Within LAK ΔSCF on r²SCAN geometries, a Zn atom (with a share of the trapped electrons; neighbours O at 1.82, 1.87 and 1.90 Å; nearest metal Zn at 2.89 Å; 3.33 Å from the defect) at an O vacancy (charge 0; the missing O was bonded to 3 In and 1 Zn; nearest metals Zn at 1.8 Å, In at 2.0 Å, In at 2.5 Å, In at 2.7 Å and Zn at 2.8 Å) in amorphous InZnO_x (In/Zn = 1/1) (remark: not checked against measurements; a learned potential made the glass) is found to have a Zn 2p chemical shift in binding energy, referenced to the average of all Zn sites in the defect-free film of 0.33 eV.
An O atom (bonded to 1 In, 1 Ga and 1 Zn; 2.79 Å from the defect) at an O vacancy holding one H (charge +1; as H on metal; the missing O was bonded to 1 In, 1 Ga and 2 Zn; nearest metals Zn at 1.7 Å, Zn at 1.8 Å, Ga at 2.1 Å, In at 3.0 Å and Zn at 3.2 Å) in amorphous InGaZnO4 quenched at 3 K/ps was studied in HSE06 on r²SCAN geometries (remark: such values missed their lab check; a learned potential made the glass; includes a lasting rearrangement of the glass; the sign means little, as η is near 1), where its electric quadrupole coupling constant C_Q of the O-17 nucleus equals 5.64 MHz.